Calculated properties

| compound | space group | case | theory | remark | work function [eV] |
|---|---|---|---|---|---|
| VNi₂Al | P4/mmm, No. 123 | (110) facet, 9.3 Å thick film | r2SCAN | doubtful: the cells may be in different spin or electronic states, so their differences needn't come from the stated change | 4.58 |
| VW₅Mo₆ | Immm, No. 71 | (001) facet, 13.3 Å thick film | HSE06 | - | 4.74 |
| Hf3Ir2CuAl3 | P-62m | (10-10) surface, 18.6 Å film | LDA | - | 3.99 |
| Nb₂VSe₄ | C2/m, No. 12 | (010) facet, 5.2 Å thick film | PBEsol | not the ground state | 4.75 |
| MgLaAu₂Zn₂ | P3̄m1, No. 164 | (112̄0) facet, 4.5 Å thick film | r2SCAN | - | 3.97 |
| Ni4ZnAl3 | P4/mmm | (110) surface, 10.1 Å film | r2SCAN | - | 4.84 |
| TiPdP | - | (001) slab, thickness t ≈ 11 Å (ordered-cell indices), Zr substitution at the outermost Ti sites | r2SCAN | - | 3.45 |
| ZrGe | Pnma | (001) surface, 8.1 Å film | r2SCAN+SOC | - | 3.77 |